Simulation summary

PBE run on Ti2SeS in Imm2, -0.75% biaxial strain in the (100) plane (remark: doubtful) finished: electronic density of states near the Fermi level (within about 0.2 eV) = 0.209 states/eV per atom
PBE run on Al₃As₅Ga₃Sb in P3m1 finished: cell parameter a = 4.119 Å, unit-cell parameter c = 20.20 Å, density = 4.400 g/cc, ⟨d_NN⟩ = 2.500 Å
PET-OMAD-S (machine-learned potential) run on In4AlSb5 in Cm (remark: without LO-TO splitting) finished: maximum zone-center phonon frequency (no LO-TO splitting) = 295 cm⁻¹
LDA run on N₅Ti₃Zr₂ in R3̄m, +1.5% shear strain between [0001] and [1-100] finished: electronic density of states near the Fermi level (within about 0.2 eV) = 0.378 states/eV per atom, energy difference ΔE with respect to the unstrained lattice = 1.602 meV per atom, shear component of the stress tensor = 3.376 GPa
PBE run on MoO₆S in P4/mmm finished: density = 4.070 g/cc, ⟨d_NN⟩ = 1.701 Å, cell parameter a = 4.971 Å, unit-cell parameter c = 3.698 Å, average S-site bond length (6 nearest neighbors) = 1.692 Å
AM05 run on IK₃Mo₂O₇ in P6₃/mmc (remark: doubtful: it includes the strain energy of another functional's geometry) finished: ΔH_f = -2.0 eV/atom
rev-vdW-DF2 run on SeTe₃VW in P3m1 finished: electronic density of states near the Fermi level (within about 0.2 eV) = 0.337 states/eV per atom, spin polarization ratio near the Fermi energy = -43.12 %, largest on-site spin moment = 0.801 Bohr magnetons
PBE run on HfSi₂Ti in P2₁/m finished: ΔH_f = -0.8 eV/atom
PBE run on half-Heusler FeSbTa (remark: without LO-TO splitting) finished: maximum zone-center phonon frequency (no LO-TO splitting) = 267 cm⁻¹
TPSS run on GaIn₂N₅Sc₂ in R3m finished: conduction-band effective mass = 0.50 m_0
r2SCAN run on wurtzite carborundum, started as wurtzite finished: relative energy vs. the R3m polymorph = 4.06 meV per atom
optB88-vdW run on Al₂CoNi in P2₁, at 3 GPa finished: electronic density of states near the Fermi level (within about 0.2 eV) = 0.735 states/eV per atom